Simulation summary

C$_{10}$H$_{19}$N$_{2}$O$_{5}$P [P-1] / r2SCAN+rVV10 shifted to the HSE06 gap / photon energy at which the direct absorption coefficient reaches 1 μm⁻¹: 6.85 eV / theoretical blueshift of the absorption onset from the bandgap: 0.06 eV / photon energy at which the direct absorption coefficient reaches 10 μm⁻¹: 6.91 eV / linear absorption coefficient (direct transitions, 589 nm): 0.00 per μm / η$_{max}$ of an ideal 0.5 μm thick solar cell (direct transitions only): 0.0 %
RhAgF$_{4}$ [P2$_{1}$/c] / r²SCAN / mean atomic volume: 13.1 Å³ per atom